First-principles data

triclinic Ca8Fe5Al3O20 [P1] | HSE | largest absolute integrated magnetization in any Fe atomic sphere: 3.97 μB | largest absolute integrated magnetization in any O atomic sphere: 0.18 μB
triclinic K4PdP2S8 [P-1] | r2SCAN+rVV10 | occupied S 3p band center relative to the valence band maximum: -2.28 eV
Ca3Ag2Ga7 [R-3m] | r²SCAN | optical absorption per unit volume of a small spherical particle in water between 400 and 700 nm: 16 μm²/μm³ | optical absorption per unit volume of a small spherical particle in water between 700 and 1350 nm: 3.7 μm²/μm³
tetragonal CrPd9Ga2 [P4/mmm] | r²SCAN | number of electrons in occupied 4p states per Ga atom: 1.9 | occupied Ga 4p band center relative to the Fermi level: -3.89 eV
trigonal FrFeCr2O8 [P-3] | r2SCAN+U | minimum Cr–O interatomic distance: 1.60 Å | minimum Fe–O interatomic distance: 1.99 Å | minimum Fr–O interatomic distance: 3.21 Å
Ni2AlSi [P21] | r²SCAN | Ni-3d N(E_F) per eV per Ni atom: 0.38 | Al-3p N(E_F) per eV per Al atom: 0.25 | Si-3p N(E_F) per eV per Si atom: 0.25
monoclinic TeSe2 [P2] | r2SCAN+rVV10 | calculated min. direct gap: 0.62 eV | calculated E_gap with SO coupling: 0.37 eV
orthorhombic Ca3Pt2Bi3 [Cmcm] | r2SCAN+rVV10 | ΔE_f: -0.8 eV atom⁻¹